Computed values

RuSi2Al6 (P-62m) was studied in TM, where its formation energy from the elements equals -0.19 eV/atom. AlBGaP3 (P3m1) was studied in DFT-LDA, where its formation energy from the elements equals -0.23 eV/atom. LuYInGa (P4mm) was studied in rSCAN, where its formation energy from the elements equals -0.59 eV/atom. Within DFT (PBEsol), changchengite (BiIrS) is found to have a formation energy from the elements of -0.31 eV/atom.